Calculated properties

formula  space group  method  remark  alloy formation enthalpy from the F-43m parent compounds ZnS and ZnO [meV per atom]
Zn4SO3  P-43m, cubic  PET-OMAD-S (machine-learned potential)  -  70.35
Zn2SO  P-4m2, tetragonal  PBEsol  doubtful: the cell and its end members may not have kept one structure  97.41